Computed values

Q: What does PBEsol on rescaled r2SCAN geometries give for Br migration by the interstitial mechanism in Ru2Al3 in I4/mmm (remark: not checked against measurements; the small cell strains the interstitial, raising its energy; the small cell strains the saddle, raising its energy; reaching this path from the most stable site may cost more)?
A: The diffusion barrier in the (001) plane without zero-point correction is 2.01 eV and the migration energy Em within the (001) plane including r2SCAN ZPE is 2.01 eV.

Q: What does r2SCAN give for interstitial P diffusion in orthorhombic nickel monosilicide in Pnma (at rest P takes a site of Si and pushes that atom out) (remark: not checked against measurements; the lowest interstitial has a host atom off its site, which may take a high barrier to reach; in the undisturbed crystal it would dissolve less, bind to vacancies much more strongly and perhaps move faster; reaching this path from the most stable site may cost more)?
A: The diffusion barrier in the (001) plane without zero-point correction is 1.85 eV and the ZPE-corrected diffusion barrier in the (001) plane is 1.84 eV.